DD-PBE0 on HSE06 geometries gives Sn<sub>Ga</sub>-Mn<sub>Ga</sub> in GaN (gallium(III) nitride) (charge +1, spin 2, about C1 symmetry, nucleus: Ga with 4 N at 1.94 to 1.95 Å, 3.12 Å from the atom with the most spin, mean of 2 alike) a ⁶⁹Ga quadrupole coupling constant of 3.73 MHz and a net spin within the atom's Voronoi cell of 0.012 electrons.